DFT results

| crystal | symmetry | case | method | result |
|---|---|---|---|---|
| Cd₂SSe | P3m1 | +2.25% biaxial strain in the (0001) plane, other dimensions held | HSE06@PBE | calculated smallest direct gap 1.548 eV |
| ilmenite BiNaO₃ | R3̄ | - | LDA | electron effective mass 0.34 m_e |
| O₄SiTi | P4̄2₁m | - | PBE | density 4.155 g/cm³; mean distance to the nearest neighbour 1.816 Å; lattice constant a 4.416 Å; lattice constant c 5.735 Å; mean distance from the Ti site to its 6 nearest neighbours 1.961 Å |
| ScGaAl4N6 | Cm | - | PET-MAD-S 1.6 (machine-learned potential) | lowest optical phonon at the zone centre (negative if imaginary) 135.8 cm⁻¹ |